Calculated properties

Compound & Space group & Case & Functional & Result \\
\hline
Ge4NbSi4Ti3 & C2 & - & r²SCAN & average volume per atom 15.0 Å3/atom \\
CoGeW & P3_112 & - & MACE-MPA-0 (machine-learned potential) & elastic constant C44 42.45 GPa; Poisson's ratio (Hill) 0.448; longitudinal sound speed in the polycrystalline material 4.575 km s⁻¹; aggregate shear-wave velocity V_S 1.408 km s⁻¹; Debye temperature derived from elastic moduli 201.2 K \\
BiRuO3 & R3c & - & MACE-MPA-0 (machine-learned potential) & elastic constant C44 48.16 GPa; Poisson's ratio (Hill) 0.366; longitudinal sound speed in the polycrystalline material 4.298 km s⁻¹; aggregate shear-wave velocity V_S 1.976 km s⁻¹; Debye temperature derived from elastic moduli 283.5 K \\
AlGaLu2O6 & R3 & - & MACE-MPA-0 (machine-learned potential) & lowest q = 0 optical phonon frequency ν_opt (minus sign if imaginary) 130.2 cm-1 \\
GePt2SiTi2 & P-4m2 & uniaxial [100] strain of -3.6%, laterally clamped & PET-OMAD-S (machine-learned potential) & E(ε) − E(0) 19.07 meV per atom; uniaxial stress (tension positive) -10.26 GPa \\
Cs2OS3Y2 & Pm & - & GGA-PBEsol & formation energy per atom -2.07 eV atom⁻¹ \\
InSi & F-43m & - & DFT-LDA & electronic DOS in a window of about ±0.2 eV centered on the Fermi energy 0.648 states/eV per atom; average v_F 7.195 10⁵ m/s; energy relative to the I-4m2 phase 122.8 meV per atom \\
O3S6TeW2 & Cmmm & - & GGA-PBEsol & electronic DOS in a window of about ±0.4 eV centered on the Fermi energy 0.461 states/eV per atom \\
HfO4V & Pmc2_1 & - & DFT-LDA & average volume per atom 16.8 Å3/atom \\
CHf4N3 & R-3m & - & GGA-PBEsol & average volume per atom 11.6 Å3/atom \\
Al2O6ScTi & I-42m & P = 5 GPa & DFT-LDA & electronic DOS in a window of about ±0.2 eV centered on the Fermi energy 0.208 states/eV per atom; spin polarization near the Fermi level 77.86 %; largest local magnetic moment (spin contribution) 0.711 Bohr magnetons \\
RuCoNiSi6 & P3m1 & - & GGA-PBE & cell parameter a 3.860 Å; lattice parameter c 9.606 Å; density 5.187 g cm⁻³; average nearest-neighbor distance ⟨d_NN⟩ 2.338 Å; minimum distance from Ru to its nearest neighbors 2.396 Å; distance from Ru to its farthest first-shell neighbor 2.515 Å \\
BaFe9P5 & P6_3/mmc & - & GGA-PBE & largest local magnetic moment (spin contribution) 1.560 Bohr magnetons \\
As2Ba2O2Zn3 & I4/mmm & biaxial ε_∥ = +3%, (100) plane & PBEsol+D3 & average volume per atom 19.0 Å3/atom \\
I2KTl & P-3m1 & - & SevenNet-l3i5 (machine-learned potential) & elastic constant C44 7.31 GPa \\
β-trisilicon tetranitride & P6_3/m & - & PBEsol+D3(BJ) & directionally averaged hole effective mass (harmonic mean) 1.000 m_e \\